Calculated properties

Q: What does r²SCAN+D3(BJ) give for trigonal In₂GaSe₂S₂ in P3m1, No. 156 (pressure: 4 GPa)?
A: The density of states within about 0.2 eV of the Fermi energy is 0.460 states/eV per atom.

Task: estimate the PBE result for tetragonal TaW₂N₃ in I4/mmm, No. 139 (at the lattice parameters of TaNb₂N₃).
Answer: density of states within about 0.2 eV of the Fermi energy 0.599 states/eV per atom